DFT results

Calculations on a Zn atom (bonded to 4 O; 3.92 Å from the defect) at an O vacancy holding one H (charge +1; as H on metal; the missing O was bonded to 4 Zn; nearest metals Zn at 2.0 Å, Zn at 2.1 Å, Zn at 2.2 Å, Zn at 2.6 Å and Zn at 3.6 Å) in a-InZnO (In:Zn = 1:5) with HSE06 on r²SCAN geometries (remark: such values missed their lab check; a learned potential made the glass; includes a lasting rearrangement of the glass) yield a ⁶⁷Zn quadrupolar coupling constant C_Q of -21.1 MHz.